Calculated properties

Crystal & Case & Theory & Remark & Reaction barrier [eV] & E(TS) − E(adsorbed products) [eV] & Overall barrier E$_b$ (biggest climb from any state to a downstream state, up to and including desorption) [eV] \\
\hline
otherwise Cl-terminated Si(001)-(2×1) & reaction I* + H* → HI(g) (recombinative desorption) at the two atoms of one dimer (Si-I and Si-H), 2.36 nm² supercell & r2SCAN+rVV10 & this method missed its lab check on barriers; the saddle may be that of another motion & 2.46 & 0.10 & 3.11 \\